DFT results

Compound & System & Method & Remark & Total energy of the uncleaved crystal at matching strain relative to that of undeformed monoclinic bulk (space group P21/c) [meV per cation] \\
\hline
a free-standing (112) film of 8 cation layers cut from tetragonal (P42/nmc) HfO2 & indexed on a 3.6 × 3.6 × 5.2 Å cell, at +1.5% biaxial strain, bare & LDA on r2SCAN+rVV10 geometries & not checked against measurements & 142.3 \\